| crystal | case | theory | remark | Fermi-referenced Ru 3d5/2 XPS binding energy calibrated to a single measured peak [eV] | ruthenium 3d5/2 core-electron binding energy shift (ΔCEBE) from the same level in the substrate [eV] |
|---|---|---|---|---|---|
| clean Ru(0001) | surface Ru atom (bonded to 9 Ru, and to C and Ru of the adsorbate; 0.1 Å above the adsorbate-free surface's top heavy atom; one of 2 alike) beside intact adsorbed (2,4-dimethylpentadienyl)(ethylcyclopentadienyl)ruthenium, adsorption density 0.99 nm⁻² | RPBE ΔSCF on r2SCAN+rVV10 geometries | its lab check passed, but had no case like this; partly dissociated, with a bond stretched by over 18% | 279.80 | -0.19 |